Computed values

* orthorhombic YWN<sub>3</sub> (space group No. 40): r²SCAN theoretical derivative of the smallest direct gap with respect to ln V -0.54 eV, bulk modulus (K) 127 GPa